4H-SiC (P63mc), As on Si's site next to a vacancy of Si, in its lowest form at each charge by r2SCAN meta-GGA (remark: not checked against measurements) => relaxation volume at charge -2, Fermi level at the top of the valence band 5.8 Å³, charge-state -2 relaxation volume, Fermi level pinned to the conduction band edge 5.1 Å³, rate of change of the formation energy with equibiaxial tensile strain in (001), charge -2, Fermi level at the top of the valence band -73 meV/%, lowest slope of formation energy vs. tensile strain among defect orientations, uniaxial stress along [100], charge -2, Fermi level at the valence band maximum -59 meV/%, max ∂E_form/∂ε for [100] uniaxial stress, tension positive, maximum taken over orientations, charge state q = -2, ε_F = VBM -8 meV/%